First-principles data

| formula | symmetry | case | theory | remark | result |
|---|---|---|---|---|---|
| Ni1 Si1 | Pnma | random distribution of Si on the Ni sublattice, mean over directions with stationary atoms, defect-to-lattice-site ratio 3.1:100, or 6% of the nickel positions | LDA + Kubo-Greenwood on PBEsol geometries | not checked against measurements; a cell changed shape, which a film might not allow | residual resistivity 42.5 μΩ cm; residual resistivity per defect concentration 14 μΩ cm per % of sites |
| TaSi2 | P6222 | randomly placed Si vacancies, 5.8 per 100 lattice sites, or 9% of the Si sites, atoms at rest, averaged over directions | r²SCAN + Kubo-Greenwood on PBEsol geometries | not checked against measurements | residual resistivity 168 μΩ cm; residual resistivity per defect concentration 29 μΩ cm per % of sites |
| amorphous TiC | - | melt-quenched, atoms at rest | LDA + Kubo-Greenwood on PBEsol geometries | the same calculation in r2SCAN missed its lab check on glasses; some light atoms bonded to each other; not fully relaxed; a learned potential made the glass | residual resistivity 230 μΩ cm |
| N1 Ta1 | P-6m2 | random distribution of Al on the Ta sublattice, mean over directions with stationary atoms, defect-to-lattice-site ratio 11.8:100, or 24% of the tantalum positions | PBEsol + Kubo-Greenwood | not checked against measurements; unreliable and perhaps mostly an artifact, as the method gives even the perfect crystal a sizable resistivity; the host has few or slow carriers, so it may be off severalfold | residual resistivity 397 μΩ cm; residual resistivity per defect concentration 34 μΩ cm per % of sites |
| Al3 Zr1 | Pm-3m | anti-site disordering, chemical long-range order 0.74 on a scale from 0 for random to 1 for ordered, stationary atoms, mean over directions | LDA + Kubo-Greenwood on PBEsol geometries | not checked against measurements | residual resistivity 108 μΩ cm |
| Ni1 Si2 | Fm-3m | randomly located nitrogen interstitial defects (N_i), 5.8 defects per 100 lattice sites, static lattice, directionally averaged | r²SCAN + Kubo-Greenwood on PBEsol geometries | not checked against measurements; not fully relaxed | residual resistivity 115 μΩ cm; residual resistivity per defect concentration 20 μΩ cm per % of sites |
| Al2 Cu1 | I4/mcm | vacancies created by randomly removing Cu atoms, mean over directions with stationary atoms, defect-to-lattice-site ratio 6.2:100, or 19% of the copper positions | r²SCAN + Kubo-Greenwood on PBEsol geometries | not checked against measurements | residual resistivity 11.2 μΩ cm; residual resistivity per defect concentration 1.8 μΩ cm per % of sites |
| Al1 Sc1 | Pm-3m | anti-site disordering, chemical long-range order 0.75 on a scale from 0 for random to 1 for ordered, stationary atoms, mean over directions | PBEsol + Kubo-Greenwood | not checked against measurements; run without spin, though such a defect may be magnetic | residual resistivity 153 μΩ cm |